When an As-on-N substitution (AsN) in h-BN (P63/mmc, #194) is calculated with HSE06, the nearest-neighbor As-B distance (charge state +1) is 1.91 Å, the displacement of As from the lattice site in charge state +1 is 1.10 Å, the nearest-neighbor As-B distance (charge state 0) is 1.90 Å, the displacement of As from the lattice site in charge state 0 is 1.05 Å, the nearest-neighbor As-B distance (charge state -1) is 1.92 Å and the displacement of As from the lattice site in charge state -1 is 1.19 Å.